Computed values

ZnBe2Te3 (Cc) was studied in HSE06 with independent particles, where its HSE06 Abbe number equals 13.6, its ε∞ (HSE06-IPA) equals 6.77 and its α at 248 nm based on the HSE06 electronic structure equals 79.87 per μm.

Within GGA-PBEsol, Ba8In2Ga (P-1) is found to have a total magnetic moment per atom of 0.00 μB per atom.